We ran DD-r2SCAN on W at an interstitial site (W(i)) in monoclinic HfO2 (space group P21/c) (spin-polarized, total moment 0 μB at charge state +6 and 1 μB at charge state +5) (remark: an unsure charge correction; the host also self-traps holes; such values missed their lab check) and found that its vertical transition energy for radiative hole capture, initial charge state +5 is 0.33 eV and its vertical optical ionization energy, hole to the valence band, initial charge state +6 is 2.29 eV.